DFT results

Task: estimate the RPBE//rev-vdW-DF2 result for CHCHCCHCCH on the (100) surface of rhodium (remark: the same calculation in rev-vdW-DF2 missed its lab check).
Answer: ΔE_form (ref. CH4(g) and H2(g)) 7.32 eV